Simulation summary

crystal  system  functional  remark  B-H distance in the transition state (breaking bond) [Å]  H-Cl distance in the transition state (forming bond) [Å]  magnitude of the transition state's imaginary frequency (rigid slab) [cm-1]  net Bader charge on the adsorbate in the transition state [e]  zero-point correction to the forward barrier [eV]
reaction of adsorbed BH3 with adsorbed Cl to give adsorbed BH2 and adsorbed HCl on Mo(321) pre-covered with 7.2 Cl atoms per nm²  periodic surface cell of 1.11 square nanometres  rev-vdW-DF2  the layer rearranges into a higher form than its reference, and a lower one may exist  1.94  1.37  135  -0.91  -0.12